Calculated properties

compound; system; method; remark; result
reaction VOCl₃ + HN(CH₃)₂ → VO(N(CH₃)₂)Cl₂ + HCl in the gas phase; -; CCSD(T)//ωB97X-D3(BJ); the same calculation in ωB97M-V missed its lab check on transition metals' reaction enthalpies; ΔHr(T = 298 K) -35.7 kJ mol⁻¹
atomic N overlayer on the mixed Al–Ru-terminated (110) facet of RuAl; N coverage of 5.3 atoms/nm²; BEEF-vdW on rescaled rev-vdW-DF2 geometries; the same calculation in rev-vdW-DF2 missed its lab check on pure metals; layer adsorption energy per N atom, referenced to NH₃(g) minus 3/2 H₂(g), exothermic negative 0.31 eV
amorphous In-Ga-Zn oxide (In:Ga:Zn = 1:1:4); "Zn atom (bonded to 4 O; 3.56 Å from the defect) at an O vacancy with one H 2.9 Å away (charge -1; as H on metal; the missing O was bonded to 4 Zn; the metals nearest to the vacant site are Zn at 1.1 Å, Zn at 1.6 Å, Zn at 2.2 Å, Zn at 3.2 Å and Zn at 3.3 Å)"; r2SCAN; "not checked against measurements; a learned potential made the glass; metals trap two of the electrons, and in HSE06 such forms are almost never as stable as charge +1; includes a lasting rearrangement of the glass; without the cell's charged background, about 0.2 eV higher per unit of positive charge; with the core hole its sign may differ"; "initial-state chemical shift of the Zn 1s binding energy from its mean in the defect-free film -0.38 eV; initial-state contribution to the Zn 1s binding energy shift, referenced to the same atom with no defect present -0.04 eV"
amorphous Ga-Zn-O with Ga:Zn = 1:5; O atom (neighbours Zn at 1.87 Å (which has 4 O), Zn at 1.89 Å (4 O), Zn at 1.90 Å (4 O)), defect-free, melt-quenched sample 3, broadened by 1 eV, energy scale aligned to the experimental peak of ZnO; LAK with a full core hole on r²SCAN geometries; "such values missed their lab check; a learned potential made the glass"; "oxygen K-edge XAS onset (0.25 Mb cross-section threshold) 531.53 eV; O K-edge XAS centroid (528–548 eV) 538.62 eV; E_peak (O K-edge XAS, peak 1 of 3) 534.7 eV; photon energy of O K-edge absorption peak 2 of 3 542.4 eV; O K-edge XANES peak position (peak 3 of 3) 544.3 eV"